We ran hybrid DFT (HSE06) on a Si atom (bonded to 4 O at 1.53 to 1.69 Å; 1.5 Å from the defect's centre; 8.0 Å into the amorphous SiO2 from the other interface) at an O dangling bond (backed by one Si) (charge -1; 7.5 Å into the amorphous SiO2 from the interface) in a stack of atomistic model 4 of SiO2 on the (001) surface of silicon (remark: one small model of the interface) and found that its silicon partial atomic charge (IAO scheme, ground state) is 1.71 e.

We ran hybrid DFT (HSE06) on a Si atom (bonded to 1 F at 1.61 Å and 3 Si at 2.34 to 2.40 Å; bonded to the added F; 0.7 Å into the Si from the interface) at a Si dangling bond (backed by three Si) with added F (charge 0; 0.1 Å into the amorphous HfO2 from the interface) in a stack of HfO2 layer on the (001) surface of silicon (remark: one small model of the interface) and found that its silicon partial atomic charge (IAO scheme, ground state) is 0.57 e.